In2Pb2S3Po2 (P-3m1)
functional: LDA
computed band gap: 0.00 eV

AgCNO (Pnnm)
functional: DD-r2SCANH
computed band gap: 4.86 eV

molybdenum fluoride (MoF6) (P-31m)
functional: HSE06+D3
computed band gap: 6.04 eV

B7N4P3 (I-4m2)
functional: HSE
computed band gap: 1.54 eV